Computed values

Crystal; System; Functional; Remark; Log10 of an upper bound on the high-pressure rate constant in s⁻¹ (200 °C); Log10 of an upper bound on the high-pressure rate constant in s⁻¹ (300 °C); Log10 of an upper bound on the high-pressure rate constant in s⁻¹ (400 °C)
the gas-phase reaction FeF → Fe + F; -; a collision-limit estimate on ωB97M-V//PBE0-D3(BJ); "not checked against measurements; a ground state's spin is unsure"; -33.2; -24.7; -18.8
the gas-phase reaction ZnCl(dmp) → ZnCl + dmp; dmp: 3-dimethylaminopropyl; a collision-limit estimate on PBE0-D3(BJ); not checked against measurements; -17.1; -10.7; -6.2
the gas-phase reaction BH2Br → BH2 + Br; -; a collision-limit estimate on CCSD(T)//PBE0-D3(BJ); not checked against measurements; -32.4; -23.8; -17.8
the gas-phase reaction AlMe2Cl(NMe3) → AlMe2Cl + NMe3; -; a collision-limit estimate on CCSD(T)//PBE0-D3(BJ); not checked against measurements; 3.8; 6.4; 8.1